Calculated properties

The Pr_Ba defect in BaGaF5 [P212121] (at the defect's most favorable μ limit) was studied in r²SCAN with HSE06 band edges, where its defect formation energy at mid-gap equals -0.61 eV.